## silanol-terminated SiO2 (α-cristobalite, (101) face) with 4.9 single ≡Si–OH sites per nm², surface O atom (bonded to Si, and to Ti of the adsorbate; 0.1 Å below the adsorbate-free surface's top heavy atom) beside reacted Ti(NEtMe)4 (turned into C12H33N4Ti (with H from the slab, on O)), adsorbed at an areal density of 0.61/nm²
r²SCAN ΔSCF on r²SCAN+rVV10 geometries results
remark: its lab check passed, but had no case like this; other products may be lower
core-level O 1s binding energy (from the vacuum level of the adsorbate-free surface, calibrated to one measured line): 535.67 eV
core-level O 1s binding-energy shift (relative to the substrate's own line): -2.30 eV
initial-state part of the O 1s shift (relative to the substrate's own line): -1.37 eV
final-state (screening) part of the O 1s shift (relative to the substrate's own line): -0.93 eV